Simulation summary

Compound & Symmetry & Case & Method & Remark & Result \\
\hline
Ga₄ZnCdO₈ & #216 & P = 20 GPa & DFT-r2SCAN & - & lattice constant a 8.260 Å; density 6.891 g/cm3; mean distance to the closest neighbouring atom 1.945 Å \\
Sr2TiSnO6 & I4/m & +1.6% uniaxial strain along [100], other dimensions held & DFT-PBEsol & - & mean distance to the closest neighbouring atom 2.097 Å; shortest Ti nearest-neighbour distance 1.954 Å; longest Ti–X distance (X = first-shell neighbor) 1.967 Å \\
Ga₅CoHf & #123 & same cell size and shape as YCoGa₅ & DFT-r2SCAN & - & calculated electronic band gap 0.00 eV \\
Zn₃LuPAs₂ & #187 & uniaxially strained by -1% along [0001] & DFT (LDA) & doubtful & reciprocal of the direction-averaged inverse hole effective mass 0.247 m₀ \\
WSSe & - & two-dimensional (2D) nanosheet, biaxially strained in plane by -2% & DFT-PBEsol & doubtful & electron affinity 3.28 eV \\
Ga₄Fe₂WNbGe₄ & #121 & - & DFT (LDA) & not the ground state & near-Fermi-level density of states (DOS, window half-width ≈ 0.4 eV) 0.675 states/eV per atom; DOS spin polarization near E_F -19.82 %; largest local spin magnetic moment μ_spin 1.427 μB \\
IrGe & Pnma & -0.5% biaxial strain in the (001) plane & DFT-r2SCAN & - & near-Fermi-level density of states (DOS, window half-width ≈ 0.2 eV) 0.507 states/eV per atom; strain energy E_s 0.876 meV/atom; mean in-plane stress σ_∥ (positive = tensile) -1.471 GPa \\
ordered Cd₀.₅Zn₀.₅Se & #8 & under biaxial strain of -1.6% in the (001) plane & Stillinger-Weber (force field) & - & volume per atom 24.6 A^3/atom \\
ordered InSb₀.₂₅As₀.₇₅ & #215 & - & AM05 & - & calculated electronic band gap 0.00 eV \\
Ti₂ZrBa₃O₉ & #25 & under biaxial strain of +1.2% in the (001) plane & DFT-r2SCAN & - & longest Zr–X distance (X = first-shell neighbor) 2.166 Å; out-of-plane strain ε_⊥ for the (001) orientation -1.020 % \\
Cu₂BaO₂ & #141 & under biaxial strain of -4.5% in the (100) plane & DFT-r2SCAN & - & average electron effective mass 0.34 m₀ \\
NbSc₂O₅ & #36 & - & DFT-PBEsol & - & formation enthalpy -3.21 eV atom⁻¹ \\